First-principles data

[r²SCAN] Ga2MgSiN4 in I-42m, no. 121: crystallographic density D_x = 4.70 g/cm^3, E_hull (compound itself excluded from the hull) = 29 meV atom⁻¹, cohesive energy (E_coh) = 4.88 eV/atom
[r²SCAN] HfPbBi in Fddd: crystallographic density D_x = 12.39 g/cm^3, E_hull (compound itself excluded from the hull) = 69 meV atom⁻¹, cohesive energy (E_coh) = 3.92 eV/atom, total DOS at the Fermi energy = 0.47 per eV per atom
[r²SCAN] Mo5In2O10 in P-1, no. 2: crystallographic density D_x = 5.93 g/cm^3, E_hull (compound itself excluded from the hull) = 98 meV atom⁻¹, total DOS at the Fermi energy = 0.11 per eV per atom
[r²SCAN] lanthanum trialuminide in P6_3/mmc, no. 194: crystallographic density D_x = 4.32 g/cm^3, E_hull (compound itself excluded from the hull) = 52 meV atom⁻¹, cohesive energy (E_coh) = 4.11 eV/atom, total DOS at the Fermi energy = 0.47 per eV per atom